OH-terminated amorphous SiO2 (4.1 OH nm⁻²), reaction [C2H3O2]* + Ru(PhEt)(Et-chd) → [C2H3O2]Ru(PhEt)* + Et-chd (Ru(PhEt)(Et-chd) = (1-ethyl-1,4-cyclohexadiene)(ethylbenzene)ruthenium) at a full inhibitor layer of acetic acid (bound by AcOH + OH* → C2H3O2* + H2O; 3.4 per nm²), surface cell area 1.45 nm² by r2SCAN+rVV10 (remark: not checked against measurements; from a constrained structure, not a true saddle; one patch of a glass that a learned potential made; the products lie above the transition state; the slab has a lower form) → apparent activation energy relative to the separated reactants 1.48 eV